## Se<sub>2</sub>F (P1), Se-site Cl (Cl<sub>Se</sub>) (site 4 of 4), dopant: Cl, 6.25%
rVV10 results
remark: doubtful: the moment doesn't fit the electron count, so bands are partly filled on this k-mesh
cell spin magnetic moment: 0.562 Bohr magnetons
maximum local spin moment: 0.160 Bohr magnetons

## SrMoO<sub>4</sub> (P2<sub>1</sub>/c), Mo-site vanadium, substitution level 1/4
r²SCAN+rVV10 results
substitution energy: 0.97 eV

## Sc<sub>3</sub>Rh<sub>2</sub>In<sub>3</sub>(10-10) surface (P-62m), 12.8 Å slab
DFT-r2SCAN results
remark: doubtful
mean density of states in a window of roughly ±0.2 eV centred on E<sub>F</sub>: 0.591 states/eV per atom

## Mo<sub>2</sub>Al(10-11) surface (P-3m1), 11.0 Å slab
DFT-HSE06 results
remark: doubtful: it includes the strain energy of another functional's geometry
E<sub>surf</sub>: 2.65 J/m^2

## GaI2 (C2/m), Zn substituting for Ga, 1 in 8
optB88-vdW results
calculated width of the largest electronic gap close to E<sub>F</sub>: 0.918 eV
calculated occupied-unoccupied gap: 0.000 eV

## InAsO<sub>4</sub>(100) surface (I4<sub>1</sub>/amd), 10.3 Å slab
MACE-MPA-0+D3(BJ) (machine-learned potential) results
E<sub>surf</sub>: 0.57 J/m^2

## chalcostibite CuSbS<sub>2</sub>, Cu-site Pd (Pd<sub>Cu</sub>), substitution level 1/8
DFT-HSE06 results
calculated width of the largest electronic gap close to E<sub>F</sub>: 1.069 eV
calculated occupied-unoccupied gap: 0.000 eV
lab value: CuSbS2 (Pnma): band gap = 1.5 eV (direct, p-type)

## CuTa<sub>2</sub>O<sub>6</sub>(001) surface (P-1), 5.9 Å slab
DFT-HSE06 results
remark: not the ground state
calculated energy gap: 4.16 eV
lab value: bulk CuTa2O6 (phase not stated): band gap = 2.4 eV (approximate)

## Ti<sub>2</sub>PtNiGe<sub>2</sub> (P-4m2), Ge-site Si (Si<sub>Ge</sub>), substitution level 1/8
DFT-r2SCAN results
substitution energy: -0.24 eV

## AuPSe<sub>4</sub> (P-1), P-site Ge (Ge<sub>P</sub>), substitution level 1/6
r²SCAN+D3(BJ) results
substitution energy: 0.32 eV

## Zn<sub>6</sub>SiGe<sub>2</sub>O<sub>12</sub> (P1)
AM05+U results
electron band mass: 0.33 m0

## NdBiSbO<sub>4</sub>I (I4/mmm)
DFT-HSE06 results
magnetic moment per atom: 0.38 Bohr magnetons per atom

## V6MoAl (Pm-3), Sn substituting for Al, 1 in 4
rev-vdW-DF2 results
mean density of states in a window of roughly ±0.4 eV centred on E<sub>F</sub>: 1.071 states/eV per atom

## CrMn2Si (Fm-3m), Co substituting for Mn, 1 in 16
DFT (LDA) results
mean density of states in a window of roughly ±0.4 eV centred on E<sub>F</sub>: 0.913 states/eV per atom

## Ir<sub>2</sub>CuAl<sub>4</sub> (R-3m)
MACE-MPA-0 (machine-learned potential) results
formation enthalpy: -0.69 eV/atom

## ZrPd2Sb (P63/mmc), (10-10) surface, 3.8 Å film
DFT-PBEsol results
mean density of states in a window of roughly ±0.2 eV centred on E<sub>F</sub>: 0.916 states/eV per atom

## SnZn2Sb2 (I4cm)
DFT-HSE06 results
calculated energy gap: 0.00 eV

## ordered CdS<sub>0.25</sub>Te<sub>0.75</sub> (Pmm2), S-site Br (Br<sub>S</sub>), substitution level 1/4
MVS results
calculated width of the largest electronic gap close to E<sub>F</sub>: 1.829 eV
calculated occupied-unoccupied gap: 0.000 eV

## Ag<sub>2</sub>In<sub>2</sub>SSe<sub>3</sub> (C2), In-site Ge (Ge<sub>In</sub>), substitution level 1/8
DFT-r2SCAN results
cell length a: 13.11 Å
unit-cell parameter b: 6.118 Å
unit-cell edge length c: 6.033 Å
average nearest-neighbor distance at the 4-coordinate dopant site: 2.494 Å
volumetric strain based on volume per atom: -0.561 %

## Ag<sub>4</sub>BiSb (F-43m), neutral interstitial N (N<sub>i</sub>), 24-atom host supercell
DFT (LDA) results
mean density of states in a window of roughly ±0.4 eV centred on E<sub>F</sub>: 0.345 states/eV per atom

## ordered Nb<sub>3</sub>Mo<sub>0.25</sub>W<sub>0.75</sub> (I4/mmm)
SevenNet-l3i5 (machine-learned potential) results
arithmetic mean of the Voigt and Reuss shear moduli: 29.07 GPa
aggregate Young's modulus Y (VRH): 83.29 GPa
maximum zone-centre vibrational frequency of the computational cell: 243.6 cm⁻¹
ΔH<sub>mix</sub> relative to Nb<sub>3</sub>Mo (P4/mmm) and Nb<sub>3</sub>W (P4/mmm): 2.457 meV/atom
ν (Hill average): 0.433
longitudinal sound velocity v<sub>l</sub> (polycrystalline): 4.888 km/s

## SiSbTe3 (R-3, rhombohedral), free-standing 2D crystal, 4-layer slab
r²SCAN+D3(BJ) results
conduction band minimum below the vacuum level: 3.95 eV

## Fe4Se3S3 (R32)
DFT-PBEsol results
volume per atom: 14.5 Å³/atom

## VCr<sub>2</sub>Mn<sub>3</sub> (P4/mmm), Cr-site W (W<sub>Cr</sub>), substitution level 1/8
DFT-HSE06 results
substitution energy: -0.95 eV